Simulation summary

Calculations on *CH$_{2}$C(O)O → *CHC(O)O + *H over Rh(111) with harmonic transition-state theory on optB88-vdW//rev-vdW-DF2 (remark: the same calculation in rev-vdW-DF2 missed its lab check on barriers) yield a 200 °C forward rate constant, log10(k/s⁻¹) of 5.6, a 300 °C forward rate constant, log10(k/s⁻¹) of 7.0, a 400 °C forward rate constant, log10(k/s⁻¹) of 8.0 and a log10 of the reverse rate coefficient in s⁻¹ per surface site at 300 °C, for unit coverages of the reacting species of 8.2. With harmonic transition-state theory on rev-vdW-DF2, we obtain for CH$_{3}$C(C)CHC(C)CH$_{3}$(a) → CH$_{3}$C(C)CHCCH$_{3}$(a) + C(a) on the ruthenium (0001) surface (remark: this method missed its lab check on barriers) a 200 °C forward rate constant, log10(k/s⁻¹) of -4.0, a 300 °C forward rate constant, log10(k/s⁻¹) of -1.0, a 400 °C forward rate constant, log10(k/s⁻¹) of 1.1 and a log10 of the reverse rate coefficient in s⁻¹ per surface site at 300 °C, for unit coverages of the reacting species of 2.7. Calculations on CH$_{3}$CHCH_ads → CH$_{3}$CCH_ads + H_ads on silicon-terminated TaSi$_{2}$(10$\bar{1}$2) with harmonic transition-state theory on rev-vdW-DF2 (remark: this method missed its lab check on barriers) yield a 200 °C forward rate constant, log10(k/s⁻¹) of 6.7, a 300 °C forward rate constant, log10(k/s⁻¹) of 7.6, a 400 °C forward rate constant, log10(k/s⁻¹) of 8.3 and a log10 of the reverse rate coefficient in s⁻¹ per surface site at 300 °C, for unit coverages of the reacting species of 6.7. With harmonic transition-state theory on r2SCAN+rVV10//rev-vdW-DF2, we obtain for the surface reaction SiN(CH$_{3}$)$_{2}$* + H* → HN(CH$_{3}$)$_{2}$* + Si* on the Si-terminated Mo$_{5}$Si$_{3}$(110) surface (remark: the same calculation in rev-vdW-DF2 missed its lab check on barriers; the saddle is only one stage's, and another may be higher; DFT didn't follow the whole path) a log10 of the forward rate constant in site⁻¹ s⁻¹ at 200 °C and unit coverages of -8.5, a log10 of the forward rate constant in site⁻¹ s⁻¹ at 300 °C and unit coverages of -4.8, a log10 of the forward rate constant in site⁻¹ s⁻¹ at 400 °C and unit coverages of -2.2 and a log10 of the reverse rate coefficient in s⁻¹ per surface site at 300 °C, for unit coverages of the reacting species of 4.7. With harmonic transition-state theory on RPBE//rev-vdW-DF2, we obtain for the reaction PF* → F* + P* on Mo/N-terminated β-Mo2N(001) (remark: the saddle is mainly another motion than the bond's breaking) a 200 °C forward rate constant, log10(k/s⁻¹) of 7.8, a 300 °C forward rate constant, log10(k/s⁻¹) of 8.6, a 400 °C forward rate constant, log10(k/s⁻¹) of 9.2 and a log10 of the reverse rate coefficient in s⁻¹ per surface site at 300 °C, for unit coverages of the reacting species of -1.3. With harmonic transition-state theory on RPBE//rev-vdW-DF2, we obtain for the surface reaction AlCl$_{2}$_ads → AlCl_ads + Cl_ads on RhAl(110), Al/Rh termination a 200 °C forward rate constant, log10(k/s⁻¹) of 10.4, a 300 °C forward rate constant, log10(k/s⁻¹) of 10.8, a 400 °C forward rate constant, log10(k/s⁻¹) of 11.1 and a log10 of the reverse rate coefficient in s⁻¹ per surface site at 300 °C, for unit coverages of the reacting species of 11.2. With harmonic transition-state theory on optB88-vdW//rev-vdW-DF2, we obtain for decomposition of adsorbed Al(C$_{2}$H$_{5}$)$_{3}$I to adsorbed Al(C$_{2}$H$_{5}$)$_{2}$I and adsorbed C$_{2}$H$_{5}$ on Al/Sc-terminated Al$_{3}$Sc(111) (remark: the same calculation in rev-vdW-DF2 missed its lab check on barriers; no saddle, as the path falls straight to the products) a 200 °C forward rate constant, log10(k/s⁻¹) of 6.4, a 300 °C forward rate constant, log10(k/s⁻¹) of 7.3 and a 400 °C forward rate constant, log10(k/s⁻¹) of 7.9. With harmonic transition-state theory on r2SCAN+rVV10//rev-vdW-DF2, we obtain for the reaction Mo((CH3)3CN)2(N(CH3)2)2* → Mo((CH3)3CN)(N(CH3)2)2* + (CH3)3CN* on Si-terminated tetragonal MoSi2(112) precovered with 15.7 Si per nm² (cell cross-section 1.65 nm^2) (remark: the same calculation in rev-vdW-DF2 missed its lab check on clean surfaces' barriers; the surface itself rearranges; the layer rearranges into a lower form than its reference; the search may have missed a lower arrangement of the layer; the layer is metastable; only an estimate, as no saddle converged; may be too fast, as any rise to the separated fragments isn't counted) a 200 °C forward rate constant, log10(k/s⁻¹) of -4.9, a 300 °C forward rate constant, log10(k/s⁻¹) of -2.0, a 400 °C forward rate constant, log10(k/s⁻¹) of 0.1 and a reactive sticking coefficient at 300 °C (log10) of 0.0. With harmonic transition-state theory on r2SCAN+rVV10//rev-vdW-DF2, we obtain for the reaction AlH(iPr-amd)* → AlH* + iPr-amd* on Al-terminated θ-CuAl2(001) (iPr-amd: N,N'-diisopropylacetamidinate) (remark: the same calculation in rev-vdW-DF2 missed its lab check on barriers; the saddle has no imaginary mode on a rigid slab) a 200 °C forward rate constant, log10(k/s⁻¹) of 2.4, a 300 °C forward rate constant, log10(k/s⁻¹) of 4.3, a 400 °C forward rate constant, log10(k/s⁻¹) of 5.7 and a log10 of the reverse rate coefficient in s⁻¹ per surface site at 300 °C, for unit coverages of the reacting species of 2.7. Calculations on cyclo[CH(O)CHCHCHCH]* + * → cyclo[CCHCH(O)CHCH]* + H* over Mo(321) with harmonic transition-state theory on r2SCAN+rVV10//rev-vdW-DF2 (remark: the same calculation in rev-vdW-DF2 missed its lab check on barriers) yield a 200 °C forward rate constant, log10(k/s⁻¹) of 5.5, a 300 °C forward rate constant, log10(k/s⁻¹) of 6.8, a 400 °C forward rate constant, log10(k/s⁻¹) of 7.8 and a log10 of the reverse rate coefficient in s⁻¹ per surface site at 300 °C, for unit coverages of the reacting species of 3.8. With harmonic transition-state theory on rev-vdW-DF2, we obtain for SiCl$_{2}$CH$_{2}$CHCH$_{2}$(ads) → CH$_{2}$CHCH$_{2}$(ads) + SiCl$_{2}$(ads) on NiSi$_{2}$(111) with Si termination (remark: this method missed its lab check on barriers) a 200 °C forward rate constant, log10(k/s⁻¹) of 1.4, a 300 °C forward rate constant, log10(k/s⁻¹) of 3.6, a 400 °C forward rate constant, log10(k/s⁻¹) of 5.2 and a log10 of the reverse rate coefficient in s⁻¹ per surface site at 300 °C, for unit coverages of the reacting species of 7.7. With harmonic transition-state theory on RPBE//rev-vdW-DF2, we obtain for the step Ir(CH$_{2}$CHCH$_{2}$)* + O* ⟶ CH$_{2}$CH(CH$_{2}$)O* + Ir* on the Ir(111) slab (remark: the saddle is only one stage's, and another may be higher; DFT didn't follow the whole path) a log10 of the forward rate constant in site⁻¹ s⁻¹ at 200 °C and unit coverages of -10.3, a log10 of the forward rate constant in site⁻¹ s⁻¹ at 300 °C and unit coverages of -6.4, a log10 of the forward rate constant in site⁻¹ s⁻¹ at 400 °C and unit coverages of -3.6 and a log10 of the reverse rate coefficient in s⁻¹ per surface site at 300 °C, for unit coverages of the reacting species of 7.6.